formula & symmetry & system & functional & remark & Fermi contact hyperfine parameter a of ¹¹⁵In [MHz] & ¹¹⁵In anisotropic HF coupling A$_{aniso}$ (A∥ = A$_{iso}$ + 2A_aniso) [MHz] \\
\hline
bixbyite In2O3 & Ia-3 & C on O's site next to a vacancy of O, charge +1, spin 1/2, about C1 symmetry, nucleus: In with 1 C at 2.11 Å and 4 O at 2.11 to 2.26 Å, 2.11 Å from the atom with the most spin & HSE06 & this charge is never the stable one; the isotropic part lacks core polarization & -323 & 4.73 \\